Calculations on the reaction CO2* → CO* + O* on Ru/Si-terminated CsCl-type RuSi(110) precovered with 6.2 CO per nm² (0.97 nm² cell) with harmonic transition-state theory on optB88-vdW//rev-vdW-DF2 (remark: the same calculation in rev-vdW-DF2 missed its lab check on clean surfaces' barriers) yield a log10 of the forward rate constant in s⁻¹ (200 °C) of 8.0, a log10 of the forward rate constant in s⁻¹ (300 °C) of 8.5, a log10 of the forward rate constant in s⁻¹ (400 °C) of 8.9 and a log10 of the backward rate constant in s⁻¹ (300 °C, per site at unit coverages) of 2.8.
With r²SCAN, we obtain for a Ga atom (bonded to 4 O; 3.07 Å from the defect) at interstitial H (charge -1; as H on metal; nearest metals Ga at 1.5 Å, In at 2.0 Å, In at 2.8 Å, Ga at 3.1 Å and In at 3.5 Å) in a-In-Ga-O (cation ratio In:Ga = 1:1) (remark: not checked against measurements; a learned potential made the glass; usually not the lowest form at this charge; without the cell's charged background, about 0.2 eV higher per unit of positive charge; with the core hole its sign may differ) an initial-state Ga 1s binding-energy shift (relative to its element's mean in the defect-free film) of -0.32 eV and an initial-state Ga 1s binding-energy shift (relative to the same atom without the defect) of -0.22 eV.
Calculations on Br on the Sb site (Br_Sb) in cubic Al8SbAs7 in F-43m (chemically ordered alloy) with HSE06 (remark: a further charge may be stable) yield a highest stable charge of 2 e and a lowest stable charge of 0.00 e.
With r²SCAN with a full core hole, we obtain for an O atom (neighbours Ga at 1.90 Å (which has 3 O), In at 2.15 Å (6 O), In at 2.20 Å (5 O); 3.25 Å from the defect) at an O vacancy (charge 0; the missing O was bonded to 2 Ga and 1 Zn; nearest metals Ga at 1.6 Å, Ga at 1.7 Å, Zn at 2.7 Å, Ga at 3.4 Å and Zn at 3.5 Å) in In-Ga-Zn oxide (amorphous, 2:3:1 metal atomic ratio) (remark: such values missed their lab check; a learned potential made the glass) a shift of the onset of the O K-edge absorption (relative to the same atom without the defect) of -0.29 eV and a shift of the centroid of the O K-edge absorption (relative to the same atom without the defect) of 0.06 eV.
With r²SCAN ΔSCF on r²SCAN+rVV10 geometries, we obtain for an O atom (in O3Ru; bonded to Ru) of reacted RuO4 (split into O3Ru (on Al) and O (on Al)) on bare Al(111) (coverage 0.91 per nm²) (remark: its lab check passed, but had no case like this; other products may be lower) a core-level O 1s binding energy (from the Fermi level, calibrated to one measured line) of 529.42 eV.
Calculations on the gas-phase dissociative electron attachment e⁻ + TePhCl → TePh⁻ + Cl with B2GP-PLYP-D3(BJ)//ωB97X-D3(BJ) (remark: not checked against measurements) yield a thermochemical threshold energy at 0 K of 0.49 eV.
Calculations on Ge on the Zn site (Ge_Zn) in sphalerite zinc(II) selenide (N_defect = 1E+20 cm-3, zero defect charge) with PBEsol (partly with r²SCAN force constants) + T-matrix and Boltzmann transport (remark: the same calculation in r2SCAN missed its lab check; from a small supercell, whose images affect the defect strongly) yield a lattice thermal conductivity at 300 K (free paths limited by boundaries to 20 nm) of 3.14 W/(m K), a lattice thermal conductivity at 300 K (free paths limited by boundaries to 100 nm) of 5.29 W/(m K) and a lattice thermal conductivity at 300 K (free paths limited by boundaries to 1000 nm) of 7.60 W/(m K).
Calculations on substitutional Pt (Pt_C) in cubic diamond (carbon) (charge +1, spin 1/2, about C3v symmetry, nucleus: C with 3 C at 1.49 to 1.52 Å and 1 Pt at 1.86 Å, 3.12 Å from the atom with the most spin, mean of 3 alike) with PBEsol on HSE06 geometries yield an isotropic ¹³C hyperfine coupling a of 1.80 MHz, an axial ¹³C hyperfine coupling b (A∥ = a + 2b) of 4.18 MHz and a net spin on the atom (in its Voronoi cell) of 0.038 electrons.
Calculations on an In atom (bonded to 6 O; 3.97 Å from the defect) at an O vacancy (charge +2; the missing O was bonded to 2 In and 1 Zn; nearest metals Zn at 2.4 Å, Zn at 2.6 Å, In at 2.7 Å, In at 3.0 Å and In at 3.1 Å) in In-Ga-Zn oxide (amorphous, 2:1:3 metal atomic ratio) with r²SCAN (remark: such values missed their lab check, which had only other elements; a learned potential made the glass) yield a quadrupole coupling C_Q of ¹¹⁵In of 190 MHz and a field-gradient asymmetry η of 0.42.
With harmonic transition-state theory on r²SCAN+rVV10//rev-vdW-DF2, we obtain for HI* dissociation into H* and I* on PF3-covered Mo(110) (PF3 coverage 3.6 nm⁻²) (periodic surface cell of 1.12 square nanometres) (remark: the same calculation in rev-vdW-DF2 missed its lab check on clean surfaces' barriers; the saddle is mainly another motion than the bond's breaking) a log10 of the forward rate constant in s⁻¹ (200 °C) of 11.3, a log10 of the forward rate constant in s⁻¹ (300 °C) of 11.5, a log10 of the forward rate constant in s⁻¹ (400 °C) of 11.7 and a log10 of the backward rate constant in s⁻¹ (300 °C, per site at unit coverages) of -10.2.
With PBEsol on r²SCAN geometries, we obtain for germanium interstitial in amorphous MoN (largest interstitial voids as initial sites, relaxed, arithmetic mean over sites) (remark: the same calculation in r2SCAN missed its lab check; a learned potential made the glass; single hops understate the barrier to diffusion) a barrier of the easiest single hop of 1.50 eV.
Calculations on the reaction PtCl2(CO)2* → PtCl2(CO)* + CO* on Si-terminated PtSi(011) (axes b < a < c) precovered with 5.7 I per nm² (periodic surface cell of 1.58 square nanometres) with harmonic transition-state theory on optB88-vdW//rev-vdW-DF2 (remark: the same calculation in rev-vdW-DF2 missed its lab check on clean surfaces' barriers; the surface itself rearranges; it may split as it lands; the layer rearranges into a higher form than its reference, and a lower one may exist; getting through the layer probably has a higher barrier; only an estimate, as no saddle converged; may be too fast, as any rise to the separated fragments isn't counted) yield a log10 of the forward rate constant in s⁻¹ (200 °C) of -1.0, a log10 of the forward rate constant in s⁻¹ (300 °C) of 1.4 and a log10 of the forward rate constant in s⁻¹ (400 °C) of 3.2.
With r²SCAN + one-dimensional multiphonon theory with HSE06 coupling, we obtain for a Na–Ge defect pair (Na_i–Ge_Si) in low quartz (silicon dioxide) (net magnetization 1 μB (q = 0), 0 μB (q = -1), metastable geometry for q = 0) (remark: it has rearranged away from the named sites; one charge is never the lowest (negative U); such values missed their lab check badly, and real capture can be far faster) a direct multiphonon capture cross-section at 300 K (electron capture at charge 0) of 7.9e-21 cm².
Calculations on a Si atom (in ClH2Si; bonded to 2 H and Cl, and to Ge of the surface) of reacted SiH2Cl2 (split into ClH2Si (on Ge) and Cl (on Si)) on pristine Si0.5Ge0.5(100) with buckled dimers in a p(2×2) arrangement (adsorbed at a surface density of 0.82 × 10¹⁴ per cm²) with r²SCAN ΔSCF on r²SCAN+rVV10 geometries (remark: its lab check passed, but had no case like this; one random arrangement of the alloy; other products may be lower) yield a core-level Si 2p3/2 binding energy (from the vacuum level of the adsorbate-free surface, calibrated to one measured line) of 105.95 eV, a core-level Si 2p3/2 binding-energy shift (relative to the substrate's own line) of 1.74 eV, an initial-state part of the Si 2p3/2 shift (relative to the substrate's own line) of 0.64 eV and a final-state (screening) part of the Si 2p3/2 shift (relative to the substrate's own line) of 1.10 eV.
With RPBE on r²SCAN geometries, we obtain for Cr on Si's site in TaSi2 in P6222 (remark: not checked against measurements) a solution energy (against bulk Cr and bulk Si) of 1.54 eV.
Calculations on gaseous La(NH2)(OiPr)2 (name: amidodiisopropoxolanthanum) with ωB97M-V without VV10//ωB97X-D3(BJ) (remark: not checked against measurements) yield a mean static electronic polarizability of 21.1 Å³.
With rev-vdW-DF2//r²SCAN+rVV10, we obtain for the etch step (*Ge)SiH2F → *GeH + SiHF(g) (SiHF leaving) on Ge(111) surface with each topmost Ge atom bonded to one H atom (lateral cell size: 1.25 nm²) (remark: r2SCAN+rVV10 missed its lab check on barriers; the products lie above the transition state; the saddle covers only part of the step) an activation barrier of 1.75 eV and an overall barrier (largest rise from any state to a later one, desorption included) of 2.40 eV.
With RPBE at r²SCAN's lattice, we obtain for a H–Ta defect pair (H_i–Ta_Hf) in ferroelectric orthorhombic hafnium dioxide (charge state -1, C1 symmetry) a bond length H-Ta (at the defect) of 1.827 Å.
Calculations on single Sr atom on suspended 1H-MoS2 monolayer with a 21.8° 5-7 tilt grain boundary having Mo-Mo bonds (activated state for permeation through the membrane) with r²SCAN+rVV10 yield a distance from the sheet's mid-plane of 0.02 Å, a Bader charge of Sr of 0.98 e, a shortest Sr-Mo distance of 2.46 Å, a shortest Sr-S distance of 2.70 Å and a deformation energy of the sheet of 3.25 eV.
With RPBE, we obtain for Cu-for-Al substitution at the CSL interface of NiAl(110) and 3C-SiC(111) (Si-terminated) (interfacial solute density of one atom per 1.16 nm², 10:14 surface cells in coincidence at 10.9°, SiC side strained by 1.4% and -0.6%) (remark: the same calculation in r2SCAN missed its lab check; an idealized interface, with no sites tried inside the SiC) a Rice-Wang change in the work of separation per solute atom (negative if embrittling) (solute on the NiAl fracture surface) of 0.35 eV.
Calculations on N on the O site (N_O) in bixbyite indium sesquioxide (total magnetic moment 0 μB for q = +5 and 1 μB for q = +4) with r²SCAN (remark: it has rearranged away from the named sites; an unsure charge correction; one charge would lose its carrier to a band; the same atoms are lower as another defect; such values missed their lab check) yield an effective phonon energy (charge +5, along the +5/+4 configuration coordinate) of 23 meV, a relaxation energy (charge +4, from the geometry of charge +5) of 1.23 eV, a Huang Rhys factor (charge +4, from the geometry of charge +5) of 41, an effective phonon energy (charge +4, along the +5/+4 configuration coordinate) of 27 meV and an emission width at 0 K (electron capture at charge +5) of 0.42 eV.
Calculations on a ferroelectric Pca2_1 ZrO2(001) film sandwiched between Ti-terminated TiN(111) electrodes under short-circuit conditions (8 cation planes thick, rock-salt TiN strained to fit the film, abrupt single-domain model, polarization counted from cubic fluorite, with 1/2 O added and 1/2 H added for each outermost cation at its top interface, at the bottom electrode) with LDA on r²SCAN+rVV10 geometries (remark: the same calculation in r2SCAN+rVV10 missed its lab check; a band edge is near the Fermi level in r2SCAN+rVV10, so carriers may spill into the film; electrons in the film probably pin an interface's barrier; includes any change in the interface's bonding) yield a change in the electron barrier on polarization switching (pointing away from the electrode minus toward it) of 0.48 eV.
With rev-vdW-DF2, we obtain for CHCHCCHCHC on Pt(111) a net Bader charge on the adsorbate of -0.21 e, a work function change on adsorption (one adsorbate per 1.29 nm²) of -0.88 eV and a highest harmonic wavenumber of the adsorbate of 3050 cm-1.
Calculations on the reaction Ni(dmap)2* → Ni(CH3N(CH3)CH2C(CH3)O)(dmap)* + H* on Al/Ni-terminated NiAl(110) precovered with 7.3 CH3 per nm² (1.64 nm² cell, dmap: 1-dimethylamino-2-propoxide) with RPBE//rev-vdW-DF2 yield an energy of the transition state relative to the gas-phase reactant of 2.47 eV.